DFT results

## C2H16N2Na4O16P4Zn in P-1
r²SCAN+rVV10 results
minimum O–H interatomic distance: 0.98 Å
minimum N–H interatomic distance: 1.03 Å
minimum C–H interatomic distance: 1.09 Å
minimum P–O interatomic distance: 1.52 Å
minimum Zn–O interatomic distance: 2.09 Å
minimum Na–O interatomic distance: 2.23 Å

## CsMnO2 in C2/c
r²SCAN+U results
minimum Mn–O interatomic distance: 1.88 Å
minimum Cs–O interatomic distance: 2.97 Å

## PtCOCl2 in P42/m
r²SCAN+rVV10 results
minimum C–O interatomic distance: 1.14 Å
minimum Pt–C interatomic distance: 1.82 Å
minimum Pt–Cl interatomic distance: 2.27 Å

## Y4Mg3Ru in P4/mmm
DFT (r2SCAN) results
minimum Y–Ru interatomic distance: 2.97 Å
minimum Y–Mg interatomic distance: 3.30 Å

## marcasite-type CuSe2
DFT (r2SCAN) results
shortest Se–Se distance: 2.34 Å
minimum Cu–Se interatomic distance: 2.55 Å

## Sc6SbAs2Te3 in C2/m
DFT (r2SCAN) results
minimum Sc–As interatomic distance: 2.68 Å
minimum Sc–Sb interatomic distance: 2.86 Å
minimum Sc–Te interatomic distance: 2.92 Å

## NaLa2InSe4 in P2/m
r²SCAN+rVV10 results
minimum La–Se interatomic distance: 3.00 Å
minimum Na–Se interatomic distance: 3.18 Å
minimum In–Se interatomic distance: 3.21 Å

## Cu2HfGe in Cmcm
DFT (r2SCAN) results
shortest Cu–Cu distance: 2.44 Å
minimum Cu–Ge interatomic distance: 2.46 Å
minimum Hf–Ge interatomic distance: 2.73 Å

## Sr4LaO(BO3)3 in Cm
DFT (r2SCAN) results
minimum B–O interatomic distance: 1.38 Å
minimum La–O interatomic distance: 2.34 Å
minimum Sr–O interatomic distance: 2.47 Å

## CaGaTeO5 in C2/c
DFT (r2SCAN) results
minimum Ga–O interatomic distance: 1.84 Å
minimum Te–O interatomic distance: 2.00 Å
minimum Ca–O interatomic distance: 2.38 Å

## MgPd3Au4 in C222
DFT (r2SCAN) results
minimum Pd–Au interatomic distance: 2.80 Å
minimum Mg–Au interatomic distance: 2.82 Å

## KAg2IrF8 in P2/m
DFT (r2SCAN) results
minimum Ir–F interatomic distance: 1.92 Å
minimum Ag–F interatomic distance: 2.20 Å
minimum K–F interatomic distance: 2.58 Å

## BaScTe3 in C2/m
r²SCAN+rVV10 results
minimum Sc–Te interatomic distance: 2.77 Å
shortest Te–Te distance: 2.84 Å
minimum Ba–Te interatomic distance: 3.39 Å

## CaSc3Se4 in Cmmm
DFT (r2SCAN) results
minimum Sc–Se interatomic distance: 2.72 Å
minimum Ca–Se interatomic distance: 2.84 Å

## BaPd2Si in Pnma
DFT (r2SCAN) results
minimum Pd–Si interatomic distance: 2.35 Å
minimum Ba–Pd interatomic distance: 3.26 Å

## Ti4InGa5 in P4/m
DFT (r2SCAN) results
minimum Ti–Ga interatomic distance: 2.62 Å
shortest Ga–Ga distance: 2.66 Å
minimum In–Ga interatomic distance: 2.80 Å

## CuAuCl4 in C2/c
r²SCAN+rVV10 results
minimum Cu–Cl interatomic distance: 2.26 Å
minimum Au–Cl interatomic distance: 2.33 Å

## CoIr2Pd in R-3m
DFT (r2SCAN) results
minimum Co–Ir interatomic distance: 2.57 Å
shortest Pd–Pd distance: 2.69 Å

## HgBF4 in C2/m
r²SCAN+rVV10 results
minimum B–F interatomic distance: 1.38 Å
minimum Hg–F interatomic distance: 2.27 Å

## Sc2GaSi2 in P4/mbm
DFT (r2SCAN) results
shortest Si–Si distance: 2.32 Å
minimum Ga–Si interatomic distance: 2.61 Å
minimum Sc–Si interatomic distance: 2.72 Å

## Mg2MnAl3 in Cmcm
DFT (r2SCAN) results
minimum Mn–Al interatomic distance: 2.57 Å
minimum Mg–Al interatomic distance: 3.00 Å

## Ca2Pt2AsP in Pmc21
DFT (r2SCAN) results
minimum Pt–P interatomic distance: 2.26 Å
minimum Pt–As interatomic distance: 2.53 Å
minimum Ca–P interatomic distance: 3.01 Å
minimum Ca–Pt interatomic distance: 3.05 Å

## Ca4In2Ga in R-3m
DFT (r2SCAN) results
minimum Ca–In interatomic distance: 3.24 Å
minimum Ca–Ga interatomic distance: 3.25 Å

## Na2TmSbS4 in P2/m
DFT (r2SCAN) results
minimum Tm–S interatomic distance: 2.71 Å
minimum Sb–S interatomic distance: 2.75 Å
minimum Na–S interatomic distance: 2.88 Å

## C12H12CdN4O5S in P-1
r²SCAN+rVV10 results
minimum O–H interatomic distance: 0.98 Å
minimum N–H interatomic distance: 1.03 Å
minimum C–H interatomic distance: 1.08 Å
minimum C–O interatomic distance: 1.25 Å
minimum C–N interatomic distance: 1.32 Å
shortest C–C distance: 1.37 Å

## RbCuSb2Se4·H2O in Pnma
DFT (r2SCAN) results
minimum O–H interatomic distance: 0.97 Å
minimum Cu–Se interatomic distance: 2.45 Å
minimum H–Se interatomic distance: 2.53 Å
minimum Sb–Se interatomic distance: 2.55 Å
minimum Rb–O interatomic distance: 2.96 Å

## Rb2HfI4Br2 in I4/mmm
r²SCAN+rVV10 results
minimum Hf–Br interatomic distance: 2.57 Å
minimum Hf–I interatomic distance: 2.86 Å
minimum Rb–I interatomic distance: 3.90 Å

## Li2ScO2F in Pmmn
DFT (r2SCAN) results
minimum Li–F interatomic distance: 1.99 Å
minimum Sc–O interatomic distance: 2.04 Å

## Y3NpPu2N6 in C2/m
DFT (r2SCAN) results
minimum Np–N interatomic distance: 2.44 Å
minimum Pu–N interatomic distance: 2.46 Å
minimum Y–N interatomic distance: 2.46 Å

## TlFe2Br6 in C2
r²SCAN+U+rVV10 results
minimum Fe–Br interatomic distance: 2.32 Å
minimum Tl–Br interatomic distance: 3.15 Å

## LaSeS in P21/c
DFT (r2SCAN) results
shortest Se–Se distance: 2.47 Å
minimum La–S interatomic distance: 2.92 Å

## GaTaSe2 in P-6m2
DFT (r2SCAN) results
minimum Ta–Se interatomic distance: 2.58 Å
minimum Ga–Se interatomic distance: 2.85 Å